Calculations on MoAu5 [#189] with EAM (force field) yield a volume of 17.2 Å³ per atom.